Computed values

mBJ predicts that Ni2GeO4 (nickel germanate) [Fd-3m] has a hole mass (harmonic mean over directions) of 1.880 m_e and a largest spin moment on one atom of 1.779 μB. In experiments on it, the ordered moment is 2.2 μB (spinel, for Ni, neutron diffraction).

PBEsol predicts that Ag3AsS3 (silver thioarsenite) [R3c] has a hole mass (harmonic mean over directions) of 0.473 m_e.